Calculated properties

| Crystal | System | Method | Remark | Result |
|---|---|---|---|---|
| a bilayer of GaSe-type GaInS2 (S-Ga-In-S from the bottom) on SnS2 sliding from AbC AbbA to AbC BccB stacking | sites lettered from the bottom, anions in capitals, strained to a common lattice | r²SCAN+rVV10 | not checked against measurements; the shear stress is rough | peak interlayer shear stress (out of AbC BccB stacking) 334 MPa |
| stack of two antiparallel HfS₂ monolayers slipping from the AbC AcB to the AbC BaC stacking sequence | ε_xx = ε_yy = +4%, atomic planes listed from the bottom, A/B/C for anions and a/b/c for cations | optB86b-vdW | not checked against measurements | peak interlayer shear stress 247 MPa |
| a bilayer of GaSe-type Ga2SSe (Se-Ga-Ga-S from the bottom) on GaS sliding from AbbA BccB to AbbA CaaC stacking | sites lettered from the bottom, anions in capitals, strained to a common lattice | DFT-LDA | not checked against measurements | peak interlayer shear stress (out of AbbA CaaC stacking) 315 MPa |